## ScFe4Si2 (space group P42/mnm, no. 136), (001)-oriented surface, thickness t = 9.3 Å
HSE06 results
net magnetization: 1.55 μB/atom